tetragonal MnCu$_{14}$Sn (space group P4/mmm) by optB88-vdW => net spin moment 0.26 μB per atom
L12 PtCo$_3$ by r²SCAN => net spin moment 1.56 μB per atom
Co2PtNi (space group Pmma), at 4 GPa by r²SCAN => net spin moment 1.21 μB per atom
L12 Fe3Ga (space group Pm-3m) by HSE => net spin moment 1.96 μB per atom
tetragonal Ce$_2$CuRuSi$_2$ (space group P-4m2), +1.5% isotropic strain within the (001) plane by GGA-PBEsol => net spin moment 0.22 μB per atom
VMo2Se2Te4 (space group P3m1), on the lattice of HfMo2Se2Te4 by r²SCAN+rVV10 => net spin moment 0.12 μB per atom
monoclinic Ni$_7$Cu$_2$ (space group C2/m), in the Pd$_7$Cu$_2$ lattice by GGA-PBEsol => net spin moment 0.49 μB per atom
orthorhombic PbRuO$_3$ (space group Pnma), at p = 4 GPa by HSE (remark: doubtful: the cell isn't fully relaxed) => net spin moment 0.40 μB per atom